DFT results

| Crystal | Space group | System | Functional | Cell volume per atom [Å³ per atom] |
|---|---|---|---|---|
| AgLiCl₂ | #122 | - | r2SCAN | 23 |
| LaGaOSe2 | Pbcm | - | r²SCAN+D3(BJ)-ATM | 20 |
| Ca3PdAs4 | Immm | - | BEEF-vdW | 25 |
| Al2BAs3 | P3m1 | +0.5% uniaxial strain along [0001] | MS2 | 20 |